Calculated properties

Crystal	Space group	measured	Method	Remark	Refractive index	n_max − n_min
cubic cadmium fluoride	-	refractive index = 1.56 (at 589 nm, 298 K)	revPBE	of the electrons alone, at long wavelengths	1.68	0.000
cubic SrF2	Fm-3m	refractive index = 1.429 (at 2000 nm)	DFT (LDA)	of the electrons alone, at long wavelengths	1.53	0.000